First-principles data

We ran HSE06 ΔSCF on r²SCAN geometries on an O atom (neighbours Ga at 1.87 Å (which has 4 O), Ga at 1.92 Å (3 O), In at 2.32 Å (6 O); 2.63 Å from the defect) at interstitial H (charge -1; as H on metal; nearest metals Ga at 1.6 Å, Zn at 2.0 Å, Ga at 2.8 Å, In at 3.0 Å and Ga at 3.3 Å) in glassy InGaZnO4 (remark: not checked against measurements; a learned potential made the glass; usually not the lowest form at this charge; includes a lasting rearrangement of the glass; without the cell's charged background, about 0.2 eV higher per unit of positive charge) and found that its ΔEB(O 1s) with respect to the pristine-film O average is 0.70 eV.
We ran r²SCAN ΔSCF on an O atom (neighbours Ga at 1.83 Å (which has 4 O), Zn at 1.95 Å (4 O), Zn at 2.04 Å (4 O), Zn at 2.10 Å (5 O)) in amorphous Ga-Zn oxide (Ga:Zn = 1:5) (defect-free, quenched sample 2) (remark: not checked against measurements; a learned potential made the glass) and found that its ΔEB(O 1s) with respect to the pristine-film O average is 0.12 eV.
We ran r²SCAN ΔSCF on an O atom (of a hydroxyl; neighbours Ga at 1.95 Å (which has 5 O), Ga at 1.99 Å (6 O), Zn at 2.38 Å (5 O); H at 0.973 Å; 0.97 Å from the defect) at an O vacancy holding two H (charge +2; as one H on metal and a hydroxyl; the missing O was bonded to 4 In; nearest metals In at 2.0 Å, In at 2.3 Å, In at 2.4 Å, In at 2.7 Å and In at 3.6 Å) in In-Ga-Zn oxide (amorphous, 2:1:1 metal atomic ratio) (remark: a learned potential made the glass; without the cell's charged background, about 0.2 eV higher per unit of positive charge) and found that its ΔEB(O 1s) with respect to the pristine-film O average is 2.13 eV.
When F_O in monoclinic ZrO2 (charge +1, on the O site with 3 Zr at 2.05 to 2.16 Å, atom: O with 4 Zr at 2.12 to 2.30 Å, 4.3 Å from the defect) is calculated with HSE06 ΔSCF on r²SCAN geometries (remark: such values missed their lab check), the O 1s XPS chemical shift vs. the equivalent site in the defect-free crystal is 0.41 eV and the ΔEB(O 1s) relative to the perfect-crystal O site average is 0.66 eV.
When an O atom (bonded to 2 Si at 1.61 Å with an angle of 144°; 5.7 Å into the amorphous SiO2 from the interface) in a stack of SiO2/Si0.75Ge0.25(001) strained to Si is calculated with PBEsol ΔSCF on HSE06 geometries (remark: atoms' shifts narrowly missed their lab check; one small model of the interface; the alloy is an ordered stand-in), the O 1s core-electron binding energy shift (ΔCEBE), with the a-SiO2 interior average set to zero is 0.00 eV, the initial-state contribution to the O 1s core-level shift relative to the mean line inside the amorphous SiO2 is -0.06 eV and the final-state contribution to the O 1s core-level shift relative to the mean line inside the amorphous SiO2 is 0.06 eV.
We ran PBEsol ΔSCF on r²SCAN geometries on Si on Hf's site next to interstitial H in monoclinic HfO2 (P21/c) (charge -1, atom: O with 3 Hf at 2.06 to 2.11 Å, 2.0 Å from the defect) (remark: such values missed their lab check) and found that its O 1s XPS chemical shift vs. the equivalent site in the defect-free crystal is -0.90 eV and its ΔEB(O 1s) relative to the perfect-crystal O site average is -0.66 eV.
When an O atom (bonded to 2 Si at 1.59 to 1.60 Å with an angle of 147°; 5.8 Å into the amorphous SiO2 from the interface) in a stack of N-incorporated SiO2 on Si(110) is calculated with PBEsol ΔSCF on HSE06 geometries (remark: atoms' shifts narrowly missed their lab check; one small model of the interface), the O 1s core-electron binding energy shift (ΔCEBE), with the a-SiO2 interior average set to zero is -0.06 eV, the initial-state contribution to the O 1s core-level shift relative to the mean line inside the amorphous SiO2 is -0.24 eV and the final-state contribution to the O 1s core-level shift relative to the mean line inside the amorphous SiO2 is 0.18 eV.
When an O atom (in C9H17HfN2O3; bonded to H and O; donating an H bond to O) of the adsorbed product of the step O-Hf(C5H5)(NMe2)2* + O3 → O-Hf(C5H5)(NMe2)(NMeCH2-OOOH)* (earlier: HfCp(NMe2)3 binds at O-H and loses NMe2 as HNMe2) on α-cristobalite SiO2(101) surface with 4.9 single silanol groups per nm² (adsorption density 0.61 nm⁻²) is calculated with HSE06 ΔSCF on r²SCAN+rVV10 geometries (remark: not checked against measurements; the product may have lower forms; less sure, as electrons probably drifted into a level that the hole pulls down), the O 1s XPS chemical shift referenced to the O-bonded O atom of gas-phase O3 is -2.51 eV.
When an O atom (bonded to 2 Si at 1.63 to 1.64 Å with an angle of 158°; 2.6 Å from the defect's centre; 0.1 Å into the Si from the Si/SiO2 interface at the channel's upper face) at interstitial H (charge 0; spin moment 1 μB; 0.2 Å into the Si from the Si/SiO2 interface at the channel's upper face) in a stack of film of HfO2 on SiO2-covered Si(001) is calculated with HSE06 ΔSCF (remark: atoms' shifts narrowly missed their lab check; one small model of the interface; the mean of any spin-split line), the EB(O 1s, with defect) − EB(O 1s, same atom without defect) is 0.14 eV.
We ran PBEsol ΔSCF on r²SCAN+rVV10 geometries on an O atom (in CH3O; bonded to C, and to Si of the surface) of reacted MeOH (split into CH3O (on Si) and H (on N)) on bare β-Si3N4(0001) (coverage 0.67 per nm²) (remark: not checked against measurements; the surface is metastable, as it has a lower form; other products may be lower) and found that its O 1s BE shift from O bonded to H and C in methanol vapor is -1.74 eV.
We ran r²SCAN ΔSCF on HSE06 geometries on an O atom (bonded to 3 Si at 1.72 to 1.81 Å; 4.6 Å from the defect's centre; 3.0 Å into the amorphous SiO2 from the interface at the Ga face (0001) of GaN) at an O vacancy (charge +2; 1.2 Å into the amorphous SiO2 from the interface at the Ga face (0001) of GaN) in a stack of SiO2 on polar-face GaN (remark: atoms' shifts narrowly missed their lab check; one small model of the interface; atoms move off their sites) and found that its oxygen 1s binding energy minus its average over the interior of the amorphous SiO2 lacking the defect is 2.55 eV.
We ran r²SCAN ΔSCF on HSE06 geometries on an O atom (bonded to 4 Hf at 2.05 to 2.27 Å; 2.6 Å from the defect's centre; 4.4 Å into the amorphous HfO2 from the interface) at an O vacancy (charge 0; 4.2 Å into the amorphous HfO2 from the interface) in a stack of (001)Si/HfO2 structure (remark: atoms' shifts narrowly missed their lab check; one small model of the interface) and found that its oxygen 1s binding energy minus its average over the interior of the amorphous HfO2 lacking the defect is 0.40 eV.
When an O atom (neighbours In at 2.06 Å (which has 5 O), In at 2.11 Å (5 O), In at 2.12 Å (5 O); 2.57 Å from the defect) at an O vacancy holding one H (charge +1; as H on metal; the missing O was bonded to 2 In and 2 Ga; nearest metals Ga at 1.8 Å, Ga at 2.0 Å, In at 2.3 Å, In at 2.4 Å and Ga at 3.4 Å) in amorphous In-Ga-Zn oxide (In:Ga:Zn = 4:1:1) is calculated with r²SCAN ΔSCF (remark: not checked against measurements; a learned potential made the glass; without the cell's charged background, about 0.2 eV higher per unit of positive charge), the ΔEB(O 1s) with respect to the pristine-film O average is 0.10 eV.
We ran r²SCAN ΔSCF on an O atom (neighbours Zn at 1.88 Å (which has 4 O), Zn at 2.04 Å (4 O), In at 2.12 Å (6 O), Zn at 2.14 Å (5 O)) in In-Ga-Zn oxide (amorphous, 1:1:2 metal atomic ratio) (quenched structure 6, no defects) (remark: not checked against measurements; a learned potential made the glass) and found that its ΔEB(O 1s) with respect to the pristine-film O average is 0.03 eV.
We ran PBEsol ΔSCF on r²SCAN geometries on the (C_Al–Zn_Al) defect complex in alpha-Al2O3 (charge 0, atom: O with 1 C at 1.28 Å, 1 Zn at 2.06 Å and 1 Al at 2.20 Å, 1.3 Å from the defect) (remark: such values missed their lab check) and found that its O 1s core-electron binding energy shift (ΔCEBE) relative to the pristine lattice is 2.06 eV.
We ran LAK ΔSCF on r²SCAN geometries on an O atom (of a hydroxyl; neighbours Zn at 2.09 Å (which has 4 O), In at 2.16 Å (6 O), Zn at 2.18 Å (6 O); H at 0.977 Å; 0.98 Å from the defect) at interstitial H (charge +1; as a hydroxyl; nearest metals Zn at 2.4 Å, Zn at 2.6 Å, In at 2.7 Å, In at 2.7 Å and In at 2.8 Å) in In-Ga-Zn oxide (amorphous, 2:2:1 metal atomic ratio) (remark: a learned potential made the glass; without the cell's charged background, about 0.2 eV higher per unit of positive charge) and found that its ΔEB(O 1s) with respect to the pristine-film O average is 1.69 eV.
When Ta_Hf in ordered Hf0.5Zr0.5O2 (Pc) (polar orthorhombic phase, Hf and Zr in alternate (001) planes, charge +1, atom: O with 1 Ta at 1.93 Å, 1 Hf at 2.22 Å and 1 Zr at 2.27 Å, 1.9 Å from the defect) is calculated with r²SCAN ΔSCF (remark: such values missed their lab check), the O 1s XPS chemical shift vs. the equivalent site in the defect-free crystal is 0.57 eV, the ΔEB(O 1s) relative to the perfect-crystal O site average is 0.34 eV, the O 1s BE shift due to initial-state effects, relative to the same lattice site in the pristine bulk is 0.70 eV and the final-state term of the O 1s CLS (referenced to the equivalent site in the defect-free bulk) is -0.13 eV.
We ran r²SCAN ΔSCF on HSE06 geometries on an O atom (bonded to 1 H at 0.98 Å, 1 Ga at 1.99 Å, 1 Zn at 2.17 Å and 1 In at 2.44 Å; bonded to the added H; 4.0 Å into the amorphous InGa3Zn2O8 from the interface) at Hf on Ga's site with added H (charge +2; 2.5 Å into the amorphous InGa3Zn2O8 from the interface) in a stack of amorphous Al2O3 on amorphous InGa3Zn2O8 (remark: atoms' shifts narrowly missed their lab check; one small model of the interface; includes a wider rearrangement of the stack) and found that its oxygen 1s binding energy minus its average over the interior of the amorphous InGa3Zn2O8 lacking the defect is 1.79 eV.
We ran HSE06 ΔSCF on r²SCAN geometries on an O atom (of a hydroxyl; neighbours Ga at 1.88 Å (which has 5 O), Ga at 1.92 Å (5 O); H at 1.012 Å; 1.01 Å from the defect) at interstitial H (charge -1; as a hydroxyl; nearest metals Ga at 2.0 Å, Ga at 2.5 Å, Ga at 2.5 Å, Ga at 3.1 Å and Ga at 3.7 Å) in glassy Ga2O3 (remark: a learned potential made the glass; metals trap two of the electrons, and in HSE06 such forms are almost never as stable as charge +1; without the cell's charged background, about 0.2 eV higher per unit of positive charge) and found that its ΔEB(O 1s) with respect to the pristine-film O average is -0.15 eV.
When an O atom (in CH3O3S; bonded to S; accepting an H bond from O) of the adsorbed product of the step OH* + MeSO3H → O3SMe* + H2O on hydroxylated hexagonal La2O3(0001) surface at a coverage of 10.0 OH nm⁻² (adsorption density 0.83 nm⁻²) is calculated with HSE06 ΔSCF on r²SCAN+rVV10 geometries (remark: its lab check passed, but had no case like this; one of several forms of this termination; the surface is metastable, as it has a lower form; the substrate's O line converged slowly; the product may have lower forms; a little less sure, as it converged slowly), the oxygen 1s core-electron binding energy shift (ΔCEBE) from the same level in the substrate is 4.11 eV.
When an O atom (bonded to 1 Si at 1.64 Å and 2 In at 2.15 to 2.23 Å; 3.2 Å from the defect's centre; 0.1 Å into the amorphous InGaZnO4 from the interface) at an O vacancy with added N (charge +3; spin moment 2 μB; 0.2 Å into the amorphous InGaZnO4 from the interface) in a stack of amorphous InGaZnO4 capped with amorphous SiO2 is calculated with HSE06 ΔSCF (remark: atoms' shifts narrowly missed their lab check; one small model of the interface; the mean of any spin-split line; includes a wider rearrangement of the stack; atoms move off their sites), the EB(O 1s, with defect) − EB(O 1s, same atom without defect) is 1.57 eV.
When an O atom (bonded to 1 Al at 1.74 Å, 1 Zn at 2.04 Å and 1 In at 2.12 Å; 2.7 Å from the defect's centre; 0.7 Å into the amorphous In3GaZn2O8 from the interface) at an O vacancy (charge +2; 2.8 Å into the amorphous In3GaZn2O8 from the interface) in a stack of amorphous Al2O3 on amorphous In3GaZn2O8 is calculated with HSE06 ΔSCF (remark: atoms' shifts narrowly missed their lab check; one small model of the interface; includes a wider rearrangement of the stack; atoms move off their sites), the EB(O 1s, with defect) − EB(O 1s, same atom without defect) is -0.20 eV.
We ran r²SCAN ΔSCF on an O atom (neighbours Ga at 1.85 Å (which has 5 O), Ga at 1.92 Å (5 O), In at 2.19 Å (6 O)) in amorphous indium gallium oxide with an atomic In:Ga ratio of 3:1 (quenched structure 4, no defects) (remark: not checked against measurements; a learned potential made the glass) and found that its ΔEB(O 1s) with respect to the pristine-film O average is -0.52 eV.
We ran r²SCAN ΔSCF on HSE06 geometries on an O atom (bonded to 1 H at 1.03 Å, 1 C at 1.57 Å and 1 Si at 1.79 Å; bonded to the added H; 0.7 Å into the amorphous SiO2 from the interface at the C face (000-1) of 4H-SiC) at interstitial H (charge +1; 0.8 Å into the amorphous SiO2 from the interface at the C face (000-1) of 4H-SiC) in a stack of nitrided SiO2 on the polar faces of 4H-SiC (remark: atoms' shifts narrowly missed their lab check; one small model of the interface) and found that its oxygen 1s binding energy minus its average over the interior of the amorphous SiO2 lacking the defect is 2.46 eV.